With DFT (PBEsol), we obtain for VIrRhCo [P2/m] a calculated band gap of 0.00 eV.

With TM, we obtain for Ta3Ru4Al [R-3m] (remark: doubtful: it includes the strain energy of another functional's geometry) a formation energy of -0.50 eV per atom.